Computed values

When the interstitial-substitutional N-P pair (P on the Ru site) in hexagonal ruthenium metal in P6₃/mmc (supercell with 96 lattice sites) is calculated with DFT (r2SCAN), the N–P distance in the lowest-energy configuration found is 1.67 Å.